Calculated properties

| formula | system | theory | remark | E_th (thermochemical, 0 K) [eV] |
|---|---|---|---|---|
| the gas-phase dissociative electron attachment e⁻ + CH2FO → HCOF⁻ + H | parent molecule: fluoromethoxy radical | ωB97M-V//ωB97X-D3(BJ) | not checked against measurements | 1.07 |
| the gas-phase dissociative ionization e⁻ + PF5 → PF4⁺ + F + 2 e⁻ | - | CCSD(T)//ωB97X-D3(BJ) | not checked against measurements | 13.11 |
| electron-attachment-induced cleavage of vapor-phase HfBr4 into neutral HfBr3 and the atomic bromine anion | - | r2SCAN-D4//ωB97X-D3(BJ) | not checked against measurements | 1.24 |
| electron-induced fragmentation of a free TiCl3(OCH2CF3) molecule into TiCl3 + OCH2CF3⁺ + 2e⁻ with the ion in a rearranged structure | - | B2GP-PLYP-D3(BJ)//ωB97X-D3(BJ) | not checked against measurements | 12.04 |
| gas-phase dissociative ionization e⁻ + FeCpMe(CO) → FeMe(CO) + Cp⁺ + 2 e⁻ | - | r2SCAN-D4//ωB97X-D3(BJ) | not checked against measurements | 11.38 |
| gas-phase dissociative ionization e⁻ + BMe2(NH2) → BMe2 + NH2⁺ + 2 e⁻ | - | r2SCAN-D4//ωB97X-D3(BJ) | not checked against measurements | 16.57 |
| electron-impact ion-pair formation from gas-phase WH2 giving WH⁺ and H⁻ | - | ωB97M-V//ωB97X-D3(BJ) | not checked against measurements | 10.07 |
| gas-phase dissociative ionization e⁻ + AuMe(CO) → AuMe + CO⁺ + 2 e⁻ | - | PBE0-D3(BJ)//ωB97X-D3(BJ) | not checked against measurements | 15.56 |